First-principles data

ZnCu2SiSe4 (Pmn2_1)
functional: r2SCAN meta-GGA
average volume per atom: 21.1 Å^3/atom

RuPt2Au2 (R-3m)
functional: r2SCAN meta-GGA
enthalpy of formation: 0.06 eV per atom

Au2HgSiTe4 (P-4)
functional: r2SCAN+rVV10
net magnetic moment μ: 0.00 Bohr magnetons per atom

K3PO4 (P2_13)
functional: HSE06 hybrid DFT
computed band-gap energy: 5.96 eV

Ge2SiO6 (Ibam)
functional: r2SCAN+rVV10
net magnetic moment μ: 0.00 Bohr magnetons per atom

Tl2Ti2C (P-3m1)
functional: r2SCAN+rVV10
average volume per atom: 17.1 Å^3/atom

Nb4Ti4Ba6O19 (Amm2)
functional: r2SCAN meta-GGA
average volume per atom: 13.7 Å^3/atom

Fe4TiSc (F-43m), (211) surface plane
functional: r2SCAN meta-GGA
surface energy σ: 2.42 J/m2

OsTi2O6 (P4_2/mnm)
functional: r2SCAN meta-GGA
average volume per atom: 10.6 Å^3/atom

TaNdO4 (I-4)
functional: r2SCAN, with faces that a learned potential relaxed and DFT didn't
5 nm particle formation energy from slabs optimized with a machine learning potential rather than DFT: -3.296 eV per atom

LiGeO2F (Pnma)
functional: r2SCAN+rVV10
computed band-gap energy: 4.09 eV

SnZn2SiN4 (Pmn2_1)
functional: r2SCAN+rVV10
computed minimum direct energy gap: 1.61 eV

NaBaScMoO6 (F-43m)
functional: r2SCAN meta-GGA
bulk modulus K: 153 GPa

La3As5O12 (R3)
functional: HSE06 hybrid DFT
net magnetic moment μ: 0.00 Bohr magnetons per atom

Ru3Rh (C2/m), (001) surface
functional: PET-MAD
MLIP molecular adsorption energy of H2O (MLIP-relaxed structures): -0.49 eV

CaAlB3O7 (Cmme)
functional: HSE06 hybrid DFT
n-type Fermi surface complexity factor Nv*K* from HSE06: 1
minimum eigenvalue of the electron effective mass tensor at the HSE06 level: 0.67 m₀
HSE06 electron effective mass along the heaviest direction: 1.15 m₀
smallest HSE06 direct gap between the first and second conduction bands near the band edge: 0.49 eV
assured n-type complexity factor calculated with the HSE06 hybrid functional: 1
assured HSE06 electron DOS effective mass: 0.83 m₀